DFT results

compound; space group; system; theory; remark; result
a-Ga-Zn-O (cation ratio Ga:Zn = 1:1); -; "O atom (neighbours Ga at 1.90 Å (which has 3 O), Zn at 1.93 Å (3 O), Zn at 2.03 Å (4 O), Zn at 2.22 Å (6 O); 2.54 Å from the defect) at an O vacancy (charge +1; the missing O was bonded to 2 Ga and 2 Zn; nearest metals Ga at 1.8 Å, Ga at 1.8 Å, Zn at 2.3 Å, Zn at 2.4 Å and Zn at 3.5 Å)"; HSE06 on r²SCAN geometries; "a learned potential made the glass; this form is never the stable one in HSE06"; "s-like net spin within the atom's PAW radius 0.009 electrons; p-projected spin density integrated over the atomic PAW sphere 0.080 electrons"
V_O in amorphous In-Ga-Zn-O (In:Ga:Zn = 5:1:6 at. ratio); -; 162-atom supercell, sample 6; HSE06 + transition-state theory with r²SCAN prefactors; "a learned potential made the glass; not checked against measurements"; "log₁₀ Dq (cm² s⁻¹), q = +2, at 100 °C -13.3; log₁₀ Dq (cm² s⁻¹), q = +2, at 200 °C -10.8; log₁₀ Dq (cm² s⁻¹), q = +2, at 300 °C -9.2; log₁₀ Dq (cm² s⁻¹), q = +2, at 400 °C -8.2"
amorphous-phase Ga₂O₃; -; "O atom (bonded to 3 Ga; 2.21 Å from the defect) at an O vacancy (charge 0; the missing O was bonded to 3 Ga; nearest metals Ga at 1.4 Å, Ga at 1.5 Å, Ga at 2.3 Å, Ga at 3.2 Å and Ga at 3.6 Å)"; LAK on r²SCAN geometries; "such values missed their lab check; a learned potential made the glass"; ¹⁷O quadrupole coupling C_Q (eQV_zz/h) 4.28 MHz
a-In-Ga-O (cation ratio In:Ga = 1:5); -; "In atom (bonded to 5 O; 3.95 Å from the defect) at an O vacancy holding one H (charge -1; as H on metal; the missing O was bonded to 3 Ga; nearest metals Ga at 2.1 Å, Ga at 2.2 Å, Ga at 2.3 Å, Ga at 3.1 Å and Ga at 3.7 Å)"; DFT (r2SCAN); "such values missed their lab check, which had only other elements; a learned potential made the glass; metals trap two of the electrons, and in HSE06 such forms are almost never as stable as charge +1; includes a lasting rearrangement of the glass"; "nuclear quadrupole interaction constant C_Q(¹¹⁵In) -195 MHz; EFG asymmetry parameter η 0.47"
the reaction Al(CH3CH(CH2)CH3)3Cl* → Al(CH3CH(CH2)CH3)2Cl* + CH3CH(CH2)CH3* on Al-terminated θ-CuAl2(001); -; -; RPBE//rev-vdW-DF2; only an estimate, as no saddle converged; activation barrier relative to the adsorbed reactant 0.26 eV
a-In–Ga–Zn–O with cation ratio In:Ga:Zn = 10:1:1; -; "O atom (bonded to 2 In and 1 Ga; 3.00 Å from the defect) at an O vacancy (charge +2; the missing O was bonded to 3 In; nearest metals In at 1.9 Å, In at 2.2 Å, In at 2.6 Å, In at 3.5 Å and In at 3.7 Å)"; DFT (r2SCAN); "such values missed their lab check; a learned potential made the glass; the structure isn't a minimum in HSE06; includes a lasting rearrangement of the glass"; "¹⁷O quadrupole coupling C_Q (eQV_zz/h) 5.99 MHz; EFG asymmetry parameter η 0.46"
an isolated pair of neutral Ga and In atoms; -; lowest electronic state found, relative to the separate atoms; scalar-relativistic MP2; not checked against measurements; E_int at R = 2.4 Å -0.999 eV
gaseous GaMe2Ph; -; name: dimethyl(phenyl)gallium; ωB97M-V//ωB97X-D3(BJ); not checked against measurements; "vertical IE 8.99 eV; adiabatic ionization energy (AIE) 8.51 eV; adiabatic EA 0.06 eV; anion VDE 0.82 eV"
β-silicon nitride; -; Au dopant on a Si site (AuSi), net magnetization 1 μB (q = 0), 0 μB (q = -1); hybrid DFT (HSE06); "the spin is unsure; such values missed their lab check"; "emission linewidth at 0 K for electron capture by the 0 charge state 0.47 eV; 0 K emission peak width (FWHM) for capture of a VBM hole by the -1 charge state 0.45 eV"
tantalum mononitride; P-6m2; freestanding 0.72-nm-thick (0001)-oriented thin film, 5 atomic layers thick, Ta-terminated top and bottom, top side covered with 6.7 ordered Cl adatoms per nm², current in the [11-20] direction at 300 K; PBEsol on rescaled r²SCAN geometries; "not checked against measurements; a slightly lower magnetic state may exist; the adsorbed atoms are so close that they probably repel and overlap; for the clean film: functionals differ widely on its moments"; ballistic conductance normalised by that of the bare film for the same transport direction 0.556
layered hexagonal (held flat) Al0.67Sc0.33N with Ga on 8.33% of the cation sites; -; clamped to the wurtzite phase's (0001) plane at 0% biaxial strain, one quasi-random Al28Sc16Ga4N48 cell; DFT (r2SCAN); not checked against measurements; energy relative to the wurtzite film 256.0 meV per formula unit
polar orthorhombic HfO₂ (space group Pca2₁); -; at zero stress; DFT-PBEsol; -; "mean static dielectric constant at fixed strain 22.3; clamped static relative permittivity along a (long axis) 19.9; low-frequency dielectric constant along [010], clamped cell 24.7; εcc(0) at fixed strain, c being the polar axis 22.2"